First-principles data

monoclinic Pt4SSe4Te3 (space group Pm, no. 6) by PBE+D3(BJ) => energy of formation -0.37 eV/atom
Hf2VSb3 (space group Cmcm) by PBE => energy of formation -0.37 eV/atom
KLiNb2S6 (space group R32) by PBEsol => energy of formation -0.95 eV/atom
monoclinic niobium tungsten silicide Nb3WSi2 (space group C2, no. 5) by optB88-vdW (remark: doubtful: it includes the strain energy of another functional's geometry) => energy of formation -0.37 eV/atom
Co2NiCu (space group Cm) by PBE (remark: doubtful: it includes the strain energy of another functional's geometry) => energy of formation 0.17 eV/atom
rhombohedral V2CO (space group R-3m, no. 166) by AM05 (remark: doubtful: it includes the strain energy of another functional's geometry) => energy of formation -1.20 eV/atom
cubic BST50 (BaSrTi2O6) (space group Fm-3m, no. 225) by rSCAN => energy of formation -3.46 eV/atom
tetragonal NiAl2 intermetallic (space group I4/mmm, no. 139) by PBEsol => energy of formation -0.39 eV/atom
cubic carbon dioxide (CO2) (space group Fd-3m, no. 227) by MACE-MPA-0+D3(BJ) (machine-learned potential) => energy of formation -0.44 eV/atom
tetragonal potassium scandium titanium oxide KScTi2O6 (space group P4/mmm, no. 123) by PBE => energy of formation -2.80 eV/atom
monoclinic scandium aluminate (ScAlO3) (space group C2/m, no. 12) by PBE => energy of formation -3.19 eV/atom
hexagonal MoSn2 intermetallic (space group P6_222, no. 180) by MACE-MPA-0 (machine-learned potential) => energy of formation 0.22 eV/atom
trigonal Ga8NAs4Sb3 (space group P3m1, no. 156) by LDA => energy of formation -0.12 eV/atom
In5P3As2 (space group I-4m2) by PBE+D3 (remark: doubtful: it includes the strain energy of another functional's geometry) => energy of formation -0.22 eV/atom
In2Sb2STe5, ultrathin sheet by PBE => energy of formation -0.20 eV/atom
cubic niobium cadmium antimonide Nb2Cd3Sb4 (space group P-43m, no. 215) by r2SCAN => energy of formation 0.20 eV/atom
trigonal Ga2NP (space group P3m1, no. 156) by PBE+D3(BJ) => energy of formation -0.19 eV/atom
CdI2-type SiS2 (space group P-3m1) by PBE+D3(BJ) => energy of formation -0.71 eV/atom; vs experiment: SiS2 (Ibam): formation enthalpy -250.6 kJ/mol (298 K)
tetragonal strontium aluminum niobate (Sr2AlNbO6) (space group P4/mmm, no. 123) by PW91 (remark: doubtful: it includes the strain energy of another functional's geometry) => energy of formation -2.99 eV/atom
trigonal zirconium ruthenium nitride ZrRuN2 (space group P-3m1, no. 164) by PET-OMat-S (machine-learned potential) => energy of formation -0.46 eV/atom
orthorhombic TiMoAl4 intermetallic (space group F222, no. 22) by SevenNet-l3i5 (machine-learned potential) => energy of formation -0.36 eV/atom
cubic tungsten ditelluride (WTe2) (space group Pa-3, no. 205) by MACE-MPA-0 (machine-learned potential) (remark: doubtful: it includes the strain energy of another functional's geometry) => energy of formation 0.32 eV/atom; vs experiment: WTe2 (Pmn21): formation enthalpy -38 kJ/mol (single crystal, 298.15 K, fluorine combustion calorimetry)
VSeTe, sheet by PET-OMat-S (machine-learned potential) => energy of formation -0.55 eV/atom
trigonal titanium tungsten molybdenum sulfide TiW2MoS8 (space group P3m1, no. 156) by PBE+D3(BJ) => energy of formation -1.05 eV/atom